sapphire (Al$_{2}$O$_{3}$), aluminum-site yttrium next to aluminum-site yttrium, charge +2, spin 1, about C1 symmetry, nucleus: O with 3 Al at 1.87 to 2.02 Å, with the most spin
functional: r²SCAN on HSE06 geometries
remark: in a test radical the isotropic part was over 25% off the all-electron value
isotropic ¹⁷O hyperfine coupling a: -38.2 MHz
axial ¹⁷O hyperfine coupling b (A∥ = a + 2b): -47.3 MHz

HfO2 (Pca21), Ta on Hf's site next to Y on Hf's site, charge -1, spin 1/2, about C1 symmetry, nucleus: O with 1 Ta at 2.05 Å and 2 Hf at 2.12 to 2.15 Å, 2.05 Å from the atom with the most spin
functional: r²SCAN on HSE06 geometries
remark: the electron may be partly the host's own; in a test radical the isotropic part was over 25% off the all-electron value
isotropic ¹⁷O hyperfine coupling a: -0.93 MHz
axial ¹⁷O hyperfine coupling b (A∥ = a + 2b): -3.86 MHz